{"compound": "amorphous In-Zn mixed oxide with a molar In-to-Zn ratio of 1:3", "system": "O atom (bonded to 2 In and 2 Zn; to 1 In and 3 Zn without the defect; 2.62 Å from the defect) at an O vacancy (charge +2; the missing O was bonded to 2 In and 2 Zn; nearest metals In at 2.2 Å, Zn at 2.5 Å, Zn at 2.5 Å, In at 2.7 Å and In at 3.2 Å)", "method": "HSE06 on r2SCAN geometries", "remark": "such values missed their lab check; a learned potential made the glass", "¹⁷O quadrupole coupling C_Q (eQV_zz/h) [MHz]": 3.66}
{"compound": "amorphous In-Ga-Zn oxide (In:Ga:Zn = 1:3:2)", "system": "O atom (bonded to 2 Ga and 1 Zn; 3.24 Å from the defect) at an O vacancy holding one H (charge +1; as H on metal; the missing O was bonded to 1 In, 1 Ga and 1 Zn; nearest metals Zn at 1.8 Å, In at 2.2 Å, Ga at 2.7 Å, Zn at 3.3 Å and Zn at 3.7 Å)", "method": "r2SCAN", "remark": "such values missed their lab check; a learned potential made the glass", "¹⁷O quadrupole coupling C_Q (eQV_zz/h) [MHz]": 4.79, "EFG asymmetry parameter η": 0.57}
{"compound": "InGaZnO₄ in the amorphous phase", "system": "O atom (bonded to 2 In, 1 Ga and 1 Zn; 3.46 Å from the defect) at an O vacancy holding one H (charge -1; as H on metal; the missing O was bonded to 2 In, 1 Ga and 1 Zn; nearest metals In at 1.6 Å, In at 2.0 Å, Zn at 2.2 Å, Ga at 3.3 Å and Ga at 3.4 Å)", "method": "HSE06 on r2SCAN geometries", "remark": "such values missed their lab check; a learned potential made the glass; metals trap two of the electrons, and in HSE06 such forms are almost never as stable as charge +1", "¹⁷O quadrupole coupling C_Q (eQV_zz/h) [MHz]": -2.35}
{"compound": "amorphous In-Ga mixed oxide with a molar In-to-Ga ratio of 2:1", "system": "O atom (bonded to 2 In and 1 Ga at 1.98 to 2.14 Å), defect-free, quenched sample 2", "method": "HSE06 on r2SCAN geometries", "remark": "such values missed their lab check; a learned potential made the glass", "¹⁷O quadrupole coupling C_Q (eQV_zz/h) [MHz]": 4.43}
{"compound": "amorphous In-Ga-Zn oxide (In:Ga:Zn = 2:2:1)", "system": "O atom (bonded to 2 In and 1 Ga at 1.92 to 2.10 Å), defect-free, quenched sample 3", "method": "HSE06 on r2SCAN geometries", "remark": "such values missed their lab check; a learned potential made the glass", "¹⁷O quadrupole coupling C_Q (eQV_zz/h) [MHz]": 4.81}
{"compound": "amorphous mixed oxide of indium, gallium and zinc in the atomic proportions 2:1:1", "system": "O atom (bonded to 3 In; 3.39 Å from the defect) at interstitial H (charge +1; as a hydroxyl; nearest metals Ga at 2.3 Å, In at 2.4 Å, Ga at 2.5 Å, Ga at 2.8 Å and In at 3.0 Å)", "method": "HSE06 on r2SCAN geometries", "remark": "such values missed their lab check; a learned potential made the glass", "¹⁷O quadrupole coupling C_Q (eQV_zz/h) [MHz]": 5.75}
{"compound": "amorphous In-Zn mixed oxide with a molar In-to-Zn ratio of 2:1", "system": "O atom (bonded to 2 In and 2 Zn at 1.94 to 2.27 Å), defect-free, quenched sample 1", "method": "r2SCAN with semicore states", "remark": "such values missed their lab check; a learned potential made the glass", "¹⁷O quadrupole coupling C_Q (eQV_zz/h) [MHz]": -0.83}
{"compound": "amorphous mixed oxide of indium, gallium and zinc in the atomic proportions 2:1:3", "system": "O atom (bonded to 1 In and 3 Zn; 3.07 Å from the defect) at an O vacancy holding one H (charge -1; as H on metal; the missing O was bonded to 2 In, 1 Ga and 1 Zn; nearest metals In at 2.1 Å, Zn at 2.1 Å, Ga at 2.1 Å, In at 2.2 Å and Zn at 3.3 Å)", "method": "HSE06 on r2SCAN geometries", "remark": "such values missed their lab check; a learned potential made the glass; metals trap two of the electrons, and in HSE06 such forms are almost never as stable as charge +1; includes a lasting rearrangement of the glass", "¹⁷O quadrupole coupling C_Q (eQV_zz/h) [MHz]": 1.80}
{"compound": "amorphous mixed oxide of indium, gallium and zinc in the atomic proportions 10:1:1", "system": "O atom (bonded to 3 In at 2.06 to 2.19 Å), defect-free, quenched sample 2", "method": "LAK on r2SCAN geometries", "remark": "such values missed their lab check; a learned potential made the glass", "¹⁷O quadrupole coupling C_Q (eQV_zz/h) [MHz]": 5.43}
{"compound": "Ga₂O₃ in the amorphous phase", "system": "O atom (bonded to 3 Ga; 2.55 Å from the defect) (the lower in coupling of 2 such) at an O vacancy holding one H (charge -1; as H on metal; the missing O was bonded to 3 Ga; nearest metals Ga at 1.6 Å, Ga at 1.9 Å, Ga at 2.4 Å, Ga at 3.2 Å and Ga at 3.5 Å)", "method": "HSE06 on r2SCAN geometries", "remark": "such values missed their lab check; a learned potential made the glass; metals trap two of the electrons, and in HSE06 such forms are almost never as stable as charge +1", "¹⁷O quadrupole coupling C_Q (eQV_zz/h) [MHz]": 6.09}
{"compound": "amorphous mixed oxide of indium, gallium and zinc in the atomic proportions 4:1:1", "system": "O atom (bonded to 4 In; 3.56 Å from the defect) at an O vacancy (charge +2; the missing O was bonded to 3 In and 1 Zn; nearest metals In at 2.3 Å, In at 2.4 Å, In at 2.4 Å, Zn at 2.7 Å and Ga at 3.6 Å)", "method": "HSE06 on r2SCAN geometries", "remark": "such values missed their lab check; a learned potential made the glass; includes a lasting rearrangement of the glass", "¹⁷O quadrupole coupling C_Q (eQV_zz/h) [MHz]": -0.87}
{"compound": "amorphous mixed oxide of indium, gallium and zinc in the atomic proportions 3:1:2", "system": "O atom (bonded to 3 In and 1 Zn; 2.76 Å from the defect) at an O vacancy holding one H (charge +1; as H on metal; the missing O was bonded to 3 In and 1 Zn; nearest metals Zn at 1.8 Å, In at 2.1 Å, In at 2.5 Å, In at 2.6 Å and Zn at 3.6 Å)", "method": "LAK on r2SCAN geometries", "remark": "such values missed their lab check; a learned potential made the glass; the sign means little, as η is near 1", "¹⁷O quadrupole coupling C_Q (eQV_zz/h) [MHz]": 1.62}